Simulation summary

[optB88-vdW//rev-vdW-DF2] COOH_ad on the ruthenium (0001) facet already bearing Cp ligands at a surface density of 1.9 nm⁻², 1.59 nm² cell (remark: the same calculation in rev-vdW-DF2 missed its lab check on clean surfaces; the clean surface's cell may differ in width): change in adsorption energy from the clean surface (positive if weaker) = -0.12 eV
[optB88-vdW//rev-vdW-DF2] Mo(PhEt)2 adsorbed on Mo(110) precovered with 9.1 O per nm², 1.75 nm² cell, PhEt: ethylbenzene (remark: the same calculation in rev-vdW-DF2 missed its lab check on clean surfaces; includes a transfer of charge that depends on the cell, and is probably overstated; it binds differently on the clean surface): change in adsorption energy from the clean surface (positive if weaker) = 0.03 eV